| Compound | Space group | System | Method | V/N [Å³/atom] |
|---|---|---|---|---|
| HfS₃TeW | P3m1, trigonal | at 0.5 GPa | PBE+D3(BJ) | 20.6 |